{"formula": "one Li atom on free-standing monolayer 1H-WSe2 with one Se vacancy in the upper face", "xc": "RPBE on r2SCAN+rVV10 geometries", "remark": "the same calculation in r2SCAN+rVV10 missed its lab check; the path crosses beside the opening", "penetration transition-state energy vs. free atom [eV]": 1.86, "saddle-point energy for permeation through the sheet, relative to an adatom on the pristine sheet [eV]": 2.55}